First-principles data

According to Stillinger-Weber (force field), trigonal ordered ZnS0.5Se0.5 (No. 156) (+2.25% biaxial (0001) strain at constant perpendicular cell length) has a strain-induced change in total energy of 11.88 meV per atom and an average of the two in-plane principal stresses (tension taken as positive) of 3.786 GPa.
At the MACE-MPA-0 (machine-learned potential) level, cubic ordered Na2Mo0.5W0.5O4 (No. 216) (uniaxially strained by +2.4% along [110], zero transverse strain) shows a strain-induced change in total energy of 2.015 meV per atom and a uniaxial tensile stress (negative in compression) of 1.800 GPa.
At the rigid-ion Morse (force field) level, tetragonal Ba2ZrSnO6 (No. 123) (-0.5% (001) biaxial strain) shows a strain-induced change in total energy of 0.822 meV per atom and an average of the two in-plane principal stresses (tension taken as positive) of -1.855 GPa.
At the PET-OMat-S (machine-learned potential) level, hexagonal VSi2 (uniaxial [11-20] strain of -3%) shows a strain-induced change in total energy of 12.30 meV per atom and a uniaxial tensile stress (negative in compression) of -10.68 GPa.
At the non-SCC DFTB (tight binding) level, orthorhombic tridymite (SiO2) (C2221) (-0.8% biaxial strain in the (100) plane) shows a strain-induced change in total energy of 0.539 meV per atom and an average of the two in-plane principal stresses (tension taken as positive) of -0.776 GPa.
At the PET-OMAD-S (machine-learned potential) level, trigonal Au3Cu3Sn5Bi (No. 156) (+2.4% biaxial (0001) strain at constant perpendicular cell length) shows a strain-induced change in total energy of 12.72 meV per atom and an average of the two in-plane principal stresses (tension taken as positive) of 3.798 GPa.
According to PET-MAD-S 1.6 (machine-learned potential), monoclinic GeSi5C5Sn (No. 6) (+2% biaxial (001) strain at constant perpendicular cell length) has a strain-induced change in total energy of 12.08 meV per atom and an average of the two in-plane principal stresses (tension taken as positive) of 7.438 GPa.
According to GFN1-xTB (tight binding), wurtzite GaP (No. 186) (-2% (10-10) biaxial strain) has a strain-induced change in total energy of 8.342 meV per atom and an average of the two in-plane principal stresses (tension taken as positive) of -3.049 GPa.
According to MACE-MPA-0 (machine-learned potential), trigonal Al2InGa3Sb6 (No. 157) (+1.2% (0001) biaxial strain) has a strain-induced change in total energy of 2.798 meV per atom and an average of the two in-plane principal stresses (tension taken as positive) of 1.193 GPa.
At the GFN1-xTB (tight binding) level, SnSi3CGe3 (Cm) (-0.75% uniaxial strain along [010]) shows a strain-induced change in total energy of 0.223 meV per atom and a uniaxial tensile stress (negative in compression) of -0.321 GPa.
At the PBEsol level, Pr2CuO4 (I4/mmm) (-3% uniaxial strain along [100], other dimensions held) (remark: doubtful: the reference from which the result counts may be unsound) shows a strain-induced change in total energy of 9.877 meV per atom.
According to MACE-MPA-0 (machine-learned potential), tetragonal Mg4MnO5 (No. 139) (+1% (001) biaxial strain) has a strain-induced change in total energy of 1.525 meV per atom and an average of the two in-plane principal stresses (tension taken as positive) of 2.359 GPa.
At the SevenNet-0 (machine-learned potential) level, monoclinic ordered In0.5Ga0.5AlO3 (No. 8) (-3% (010) biaxial strain) shows a strain-induced change in total energy of 18.24 meV per atom and an average of the two in-plane principal stresses (tension taken as positive) of -8.775 GPa.
According to optB88-vdW, CsAlSeTe (Fmmm) (+3% uniaxial strain along [010]) has a strain-induced change in total energy of 2.151 meV per atom and a uniaxial tensile stress (negative in compression) of 0.639 GPa.
According to PBEsol, a two-dimensional (2D) nanosheet of CrTe2 (uniaxial ΔL/L_0 = +4% along the in-plane direction orthogonal to a shortest lattice vector) (remark: doubtful) has a strain-induced change in total energy of 6.017 meV per atom.
At the SevenNet-l3i5 (machine-learned potential) level, CaMnF4 (I4/mcm) (+1.2% biaxial strain in the (001) plane) shows a strain-induced change in total energy of 1.654 meV per atom and an average of the two in-plane principal stresses (tension taken as positive) of 1.624 GPa.